DFT results

IGZO (R3m, #160), point defect Ag_In, ordered model, neutral, 2 unpaired electrons, 1e20 defects/cm³, averaged over directions by HSE06 (partly with r2SCAN force constants) + T-matrix and Boltzmann transport (remark: the same calculation in r2SCAN missed its lab check; leaves out scattering by the defect's spin or reorientation; the change in the bonds probably reaches beyond the atoms calculated; the real, disordered material conducts heat much less well; probably a little high, from the phonon mesh) => relative lowering of the 300 K lattice thermal conductivity 5.2 %, 300 K thermal resistivity rise due to defects 2.2 m K/kW